First-principles data

Crystal  System  Theory  Remark  ¹¹⁵In NQCC (C_Q) [MHz]
amorphous InGaZnO4  In atom (bonded to 5 O at 2.04 to 2.60 Å), defect-free, quenched sample 7  LAK on r²SCAN geometries  such values missed their lab check, which had only other elements; a learned potential made the glass  -287